crystal	space group	theory	remark	net magnetic moment [μB per atom]
MgVReO₇	P2₁	r²SCAN	-	0.0
CsSnI2Cl	P4/mmm	r²SCAN	-	0.0
ScAl2	I41/amd	r²SCAN	-	0.0
KCuTiSe3	Cmcm	HSE06	-	0.0
KNaAu₂O₄	Pmmm	r2SCAN+rVV10	-	0.0
CaNi₄Si₂	P4₂/mnm	r²SCAN	-	0.0
La2Pt2Al	P4/mbm	r²SCAN	-	0.0
SrHgS₂	R3̄m	HSE06	-	0.0
Sc₃Cu₃Sb₄	I4̄3d	r²SCAN	-	0.0
A15 V₃Sb	-	r²SCAN	-	0.0
LiScPb	F4̄3m	r2SCANh	-	0.0
PrMn₂Sb₃O₁₂	P3	r2SCAN+U	4f moments left out; the magnetic order is undecided	0.4
SrPbO₂	Fdd2	rev-vdW-DF2	-	0.0
θ-dinickel silicide	-	r²SCAN	-	0.0
rubidium tetrafluoroaluminate	P6̄2m	r2SCAN+rVV10	-	0.0
aragonite-type europium(II) carbonate	-	r²SCAN	-	1.4
Rb2(N3)Br	P4/mbm	r2SCAN+rVV10	-	0.0
Er2TiRe2Si3	Cmcm	GGA-PBEsol	4f moments left out	0.0
CeOsSi2	Cmcm	GGA-PBE	-	0.0
GdMg2	P6/mmm	GGA-PBE	-	0.0
KNi₂Ge₂	I4/mmm	r²SCAN	-	0.0
CrTc	Pm-3m	r²SCAN	-	0.4
Hf2NF2	P-3m1	r2SCAN+rVV10	-	0.0
BaBiF₅	P4/nmm	r²SCAN	-	0.0